We ran r²SCAN+rVV10 on Sn2PtS2Se4 (space group P3m1) and found that its cell parameter a is 3.731 Å and its lattice parameter c is 17.55 Å.

We ran PBEsol on GeCr2VSe6 (space group #146) and found that its cell parameter a is 6.394 Å, its lattice parameter c is 16.85 Å, its theoretical density is 5.856 g/cm^3, its avg. NN distance r_NN is 2.489 Å and its average distance between Se and its 4 nearest neighbours is 2.537 Å.

When Pb substituting for Zn in ZnTe (space group P6422) (1 in 12) is calculated with r2SCAN, the cell parameter a is 4.319 Å, the lattice parameter c is 9.945 Å, the average of the 4 shortest interatomic distances from the doping site is 3.075 Å and the relative variation of the volume per atom is 3.816 %.

We ran r2SCAN on Pd at the Ni position (5-fold site) in TiNi2Si3 (space group #139) (1 in 16) and found that its cell parameter a is 3.724 Å, its lattice parameter c is 23.28 Å, its average of the 5 shortest interatomic distances from the doping site is 2.303 Å and its relative variation of the volume per atom is 1.258 %.

We ran r2SCAN on SrInSnH (space group #156) and found that its cell parameter a is 4.669 Å, its lattice parameter c is 5.260 Å, its theoretical density is 5.388 g/cm^3, its avg. NN distance r_NN is 2.341 Å and its average distance between Sn and its 3 nearest neighbours is 2.815 Å.

We ran PBEsol on Fe3Al2B2 (space group #65) and found that its cell parameter a is 2.889 Å, its lattice parameter b is 16.42 Å, its lattice parameter c is 2.828 Å, its theoretical density is 6.019 g/cm^3, its avg. NN distance r_NN is 2.099 Å and its minimum nearest-neighbour distance is 1.744 Å.

We ran r2SCAN on Hf substituting for La (next to 8 Ag and 6 La) in La5Ag3 (space group P4/mmm) (1 in 20) and found that its cell parameter a is 3.755 Å, its lattice parameter c is 16.71 Å, its average of the 14 shortest interatomic distances from the doping site is 3.316 Å and its relative variation of the volume per atom is -1.549 %.

When O substituting for P (site 1 of 3) in AlB4P3As2 (space group R3m) (1 in 12) is calculated with r2SCAN, the cell parameter a is 3.409 Å, the lattice parameter c is 42.45 Å, the average of the 4 shortest interatomic distances from the doping site is 2.174 Å and the relative variation of the volume per atom is 0.096 %.

Experimentally, HgSe (sphalerite, F-43m) has a density of 8.25 g/cm³. When HgSe (space group Pmmn) is calculated with PBEsol, the cell parameter a is 4.338 Å, the lattice parameter b is 13.58 Å, the lattice parameter c is 6.414 Å, the theoretical density is 7.372 g/cm^3, the avg. NN distance r_NN is 2.624 Å and the minimum nearest-neighbour distance is 2.606 Å.

When Si at the Ga position (site 2 of 3) in Ca2PtPd3Ga4 (space group #21) (1 in 12) is calculated with PBEsol, the cell parameter a is 5.772 Å, the lattice parameter b is 5.766 Å, the lattice parameter c is 10.91 Å, the average of the 4 shortest interatomic distances from the doping site is 2.445 Å and the relative variation of the volume per atom is -0.465 %.

We ran r2SCAN on Rh at the Mg position in chalcopyrite magnesium silicon diphosphide (1 in 16) and found that its cell parameter a is 5.708 Å, its lattice parameter c is 10.14 Å, its average of the 4 shortest interatomic distances from the doping site is 2.342 Å and its relative variation of the volume per atom is -0.951 %.

We ran r2SCAN on MgPb4S5 (space group C2/m) and found that its cell parameter a is 7.110 Å, its lattice parameter b is 4.100 Å and its lattice parameter c is 17.20 Å.

We ran r2SCAN on ordered Hg0.6Zn0.4Te (space group #8) and found that its cell parameter a is 7.833 Å, its lattice parameter b is 22.52 Å and its lattice parameter c is 4.500 Å.

We ran HSE06 on P at the O position (5-fold site) in orthorhombic lanthanum scandium oxide (4.17% P) and found that its cell parameter a is 5.903 Å, its lattice parameter b is 8.076 Å, its lattice parameter c is 5.748 Å, its average of the 2 shortest interatomic distances from the doping site is 2.414 Å and its relative variation of the volume per atom is 3.364 %.

When Si substituting for Ga (next to 7 Ga, 6 Ni and 1 Sc) in ScNi5Ga7 (space group Imm2) (7.14% Si) is calculated with r2SCAN, the cell parameter a is 4.988 Å, the lattice parameter b is 8.466 Å, the lattice parameter c is 8.223 Å, the average of the 14 shortest interatomic distances from the doping site is 2.799 Å and the relative variation of the volume per atom is -0.606 %.

We ran r2SCAN on Ge at the Si position in NbNiSi (space group #129) (1 in 8) and found that its cell parameter a is 3.561 Å, its lattice parameter c is 6.425 Å, its average of the 4 shortest interatomic distances from the doping site is 2.360 Å and its relative variation of the volume per atom is 0.720 %.